DFT-HSE06 predicts that titanium substituting for hafnium in ferroelectric orthorhombic HfO₂ (net spin 2 μB at charge +2 and 1 μB at charge +1) (remark: the same atoms are lower as another defect; from an extrapolated curve; such barriers missed their lab check, and real ones can be far lower) has a nonradiative hole capture barrier in the Marcus approximation, charge state +1 before capture of 0.13 eV.